Computed values

With RPBE ΔSCF on r2SCAN+rVV10 geometries, we obtain for a surface Al atom (bonded to 8 Al, and to O of the adsorbate; level with the adsorbate-free surface's top heavy atom) beside reacted W(CO)6 (split into C6O5W (on Al) and O (on Al)) on bare Al(111) (coverage 0.91 per nm²) (remark: its lab check passed, but had no case like this; other products may be lower) a core-level Al 2p3/2 binding energy (from the Fermi level, calibrated to one measured line) of 73.09 eV and a core-level Al 2p3/2 binding-energy shift (relative to the substrate's own line) of 0.45 eV.
Calculations on a surface Al atom (bonded to 4 O, and to O of the adsorbate; 1.1 Å below the adsorbate-free surface's top heavy atom) beside intact adsorbed MeOH on clean a-Al2O3 slab (surface coverage 0.90 nm⁻²) with r2SCAN ΔSCF on r2SCAN+rVV10 geometries (remark: one small patch, and a learned potential made the glass; its calibration, in a metal, may not carry over; at best metastable, as a reacted form is lower) yield a core-level Al 2p3/2 binding energy (from the vacuum level of the adsorbate-free surface, calibrated to one measured line) of 80.43 eV.